| Crystal | Space group | System | Theory | Remark | Result |
|---|---|---|---|---|---|
| pristine W(110) | - | reaction HfCp2Cl2 → Hf(C5H5)2Cl* + Cl* (HfCp2Cl2 = dichlorobis(cyclopentadienyl)hafnium) at a full inhibitor layer of acetic acid (bound by AcOH → C2H3O2* + ½ H2; 7.4 per nm²), slab cell with a surface area of 1.48 nm² | r2SCAN+rVV10 | not checked against measurements; from a constrained structure, not a true saddle | transition-state energy relative to the separated reactants 6.06 eV; activation energy from the adsorbed state 6.61 eV |
| Cl replacing Ti at the (113) twin boundary in C54-phase TiSi2 | - | 1 solute atom per 0.72 nm², axes chosen with a < b < c | r2SCAN | not checked against measurements; a lower, rearranged form isn't counted; the fracture surfaces are metastable | Rice-Wang change in work of separation per solute atom, solute left in its as-cleaved position (negative if embrittling) -2.17 eV; Δ(2γ_int), solute left at its as-cleaved site -0.49 J/m2; energy to transfer the solute from a substitutional site in bulk TiSi2 to the free-surface site where cleavage leaves it -5.26 eV |
| tantalum at the Σ5 (210)[001] symmetric tilt grain boundary in bcc molybdenum | - | Γ = 1/0.89 atoms/nm² | r2SCAN | only its sign was checked against measurements | Rice-Wang change in work of separation per solute atom, solute left in its as-cleaved position (negative if embrittling) 0.16 eV; Δ(2γ_int), solute left at its as-cleaved site 0.03 J/m2 |
| Al4Ca | I4/mmm | 0.2 at.% excess Al | RPBE + transition-state theory with r2SCAN vibrations | the same calculation in r2SCAN missed its lab check on diffusion in compounds; a lower path may exist | Arrhenius activation energy of the basal-plane mass-transport diffusion coefficient of Ca (not the tracer coefficient) at 300 °C 1.62 eV; base-10 logarithm of the in-plane (basal) diffusion coefficient of Ca for net transport rather than tracer motion, in cm²/s, at 100 °C -29.4; base-10 logarithm of the in-plane (basal) diffusion coefficient of Ca for net transport rather than tracer motion, in cm²/s, at 300 °C -21.8; base-10 logarithm of the in-plane (basal) diffusion coefficient of Ca for net transport rather than tracer motion, in cm²/s, at 400 °C -19.6 |
| m-hafnium oxide | - | Sc_Hf–C_O complex, charge +2, at a 3-fold site of O, C1 symmetry, local vibrational mode: the highest of 2, mainly a stretch of O-C | RPBE at r2SCAN's lattice | its lab check passed, but had no case like this | harmonic frequency 1063 cm^-1 |
| amorphous-like RuO2 layer on Ru(0001) with 3.8 surface OH per nm² (modelling Ru's native oxide) | - | reaction H2 → H* + H*, 1.57 nm² surface unit cell, gas-phase pressure of 10 Pa | transition-state theory on optB88-vdW//r2SCAN+rVV10 | r2SCAN+rVV10 missed its lab check on barriers; its electronic state is in doubt; one patch of a glass that a learned potential made; the product can fall back, so it assumes a further step that takes 1 s; with estimated vibrations | log10(net TOF / s⁻¹) at 150 °C, without competing reactions -6.1; log10(net TOF / s⁻¹) at 250 °C, without competing reactions -7.2; log10(net TOF / s⁻¹) at 350 °C, without competing reactions -8.0; log10(net TOF / s⁻¹) at 450 °C, without competing reactions -8.6 |
| layered hexagonal (held flat) GaN with Sc on 16.7% of the cation sites | - | clamped to the wurtzite phase's (0001) plane at -1% biaxial strain, one quasi-random Ga40Sc8N48 cell | r2SCAN+rVV10 | - | average Bader charge per Ga atom 1.69 e; average Bader charge per Sc atom 1.89 e; average Bader charge per N atom -1.72 e |
| hydrogenated a-SiCN containing 21 atom % H (Si46N32C26H28 supercell) | - | reaction Si-C + NH3 → Si-NH2 + H-C of one molecule with one Si-C bond, one bond chosen as representative, 1.88 Å long, coordination 2 N + 2 C at the attacked Si and 1 H + 3 Si at the leaving C, angles to the bond at that C 109°, 114°, 116° | rev-vdW-DF2 on r2SCAN+rVV10 geometries | barely checked against measurements; the glass is a bond-switching model; this glass's gap and easiest reactions may be those of defects; probably about 0.2 eV too low, to judge by coupled cluster on molecules | ΔE‡ (relative to the separated gas molecule and glass) 1.18 eV; transition-state energy above the molecule's lowest state beside the bond 1.80 eV |